Calculated properties

WIn$_{2}$AsO$_{8}$ [#65], on the lattice of WIn2SbO8 by DFT-r2SCAN → mean nearest-neighbour distance 1.969 angstrom, avg. NN distance at the As site (6 neighbors) 1.998 angstrom
MoO2I2 [Cc], on the lattice of MoO2Br2 by r2SCAN+rVV10 → mean nearest-neighbour distance 2.097 angstrom, average I-site bond length (first coordination sphere) 2.625 angstrom
InScZnO4 [R3m], on the lattice of InGaZnO4 by DFT-r2SCAN → mean nearest-neighbour distance 1.980 angstrom, avg. NN distance at the Sc site (5 neighbors) 1.980 angstrom
B8 MgTe, +3% biaxial strain in the (11-20) plane, other dimensions held by DFT-r2SCAN → mean nearest-neighbour distance 3.017 angstrom, minimum distance from Te to its nearest neighbors 3.017 angstrom, longest Te bond length in the first coordination shell 3.068 angstrom
Pd3TeS3Se2 [P3m1], on the lattice of Pt3TeS3Se2 by r2SCAN+D3(BJ) → mean nearest-neighbour distance 2.481 angstrom, avg. NN distance at the Pd site (6 neighbors) 2.497 angstrom
BaCaCd2Ag2 [P-3m1], on the lattice of BaCaAu2Ag2 by DFT-r2SCAN → mean nearest-neighbour distance 2.972 angstrom, avg. NN distance at the Cd site (10 neighbors) 3.177 angstrom
Sc$_{2}$OSeF$_{2}$ [#166], on the lattice of Lu2OSeF2 by DFT-r2SCAN → mean nearest-neighbour distance 2.264 angstrom, average Sc-site bond length (first coordination sphere) 2.272 angstrom
MnPtF6 [R-3], +3% uniaxial strain along [11-20], other dimensions held by DFT-HSE06 → mean nearest-neighbour distance 1.954 angstrom, minimum distance from Pt to its nearest neighbors 1.933 angstrom, longest Pt bond length in the first coordination shell 1.937 angstrom
Fr$_{2}$TlGaCl$_{6}$ [#225], on the lattice of Fr2TlInCl6 by DFT-r2SCAN → mean nearest-neighbour distance 2.791 angstrom, avg. NN distance at the Ga site (6 neighbors) 2.405 angstrom
Zr$_{4}$O$_{2}$SbS [#187], on the lattice of Zr4C2SbS by DFT-r2SCAN → mean nearest-neighbour distance 2.459 angstrom, avg. NN distance at the O site (6 neighbors) 2.326 angstrom
ordered Ga$_{0.75}$Al$_{0.25}$As [#8], on the lattice of Ga3AlP4 by DFT-r2SCAN → mean nearest-neighbour distance 2.365 angstrom, avg. NN distance at the As site (4 neighbors) 2.371 angstrom
LaPdIrGe$_{2}$ [#119], on the lattice of LaCoIrGe2 by DFT-r2SCAN → mean nearest-neighbour distance 2.615 angstrom, avg. NN distance at the Pd site (4 neighbors) 2.474 angstrom
Pb$_{2}$MgSnS$_{4}$ [#10], on the lattice of Pb2MgSnSe4 by DFT-r2SCAN → mean nearest-neighbour distance 2.915 angstrom, avg. NN distance at the S site (6 neighbors) 2.995 angstrom
HfMoGe [#62], +1% biaxial strain in the (010) plane, other dimensions held by DFT-r2SCAN → mean nearest-neighbour distance 2.639 angstrom, minimum distance from Mo to its nearest neighbors 2.572 angstrom, longest Mo bond length in the first coordination shell 2.765 angstrom
TiW$_{2}$O$_{8}$ [#164], on the lattice of HfW2O8 by HSE06+D3 → mean nearest-neighbour distance 1.788 angstrom, avg. NN distance at the Ti site (6 neighbors) 1.965 angstrom
ordered Ba$_{0.5}$Sr$_{1.5}$MgAs$_{2}$ [#8], on the lattice of BaSr3Mg2P4 by DFT-r2SCAN → mean nearest-neighbour distance 2.814 angstrom, average As-site bond length (first coordination sphere) 2.913 angstrom